Simulation summary

| crystal | space group | case | theory | density of states within about 0.2 eV of the Fermi level [states/eV per atom] | energy relative to the unstrained cell [meV/atom] | shear stress [GPa] |
|---|---|---|---|---|---|---|
| TiVGe | P4/nmm, #129 | +2.4% shear, axes [001] and [110] | HSE06 | 0.431 | 2.666 | 2.403 |